Calculated properties

compound & space group & functional & result \\
\hline
La3Pd3Pt & Imm2 & r²SCAN & electronic density of states N(E_F) with SO coupling 0.63 per eV per atom \\
hexagonal Al3AuPdNiZr3 & P-6, no. 174 & r²SCAN & electronic density of states N(E_F) with SO coupling 0.50 per eV per atom \\
monoclinic ZrY2Te4 & C2/m, no. 12 & r²SCAN+rVV10 & electronic density of states N(E_F) with SO coupling 0.18 per eV per atom \\
triclinic Ir2Ni3Fe & P-1, no. 2 & r²SCAN & electronic density of states N(E_F) with SO coupling 1.09 per eV per atom; E_coh (SOC) 5.22 eV atom⁻¹ \\
Ca3MgPt8 & R3m & r²SCAN & electronic density of states N(E_F) with SO coupling 0.64 per eV per atom; E_coh (SOC) 5.00 eV atom⁻¹ \\
tetragonal AlTi2HfC & P4/mmm, no. 123 & r²SCAN & electronic density of states N(E_F) with SO coupling 0.69 per eV per atom; E_coh (SOC) 5.93 eV atom⁻¹ \\
orthorhombic Au10BaSb & Pmmm, no. 47 & r²SCAN & electronic density of states N(E_F) with SO coupling 0.36 per eV per atom \\
monoclinic Os3UK2O12 & C2, no. 5 & r²SCAN & electronic density of states N(E_F) with SO coupling 0.33 per eV per atom \\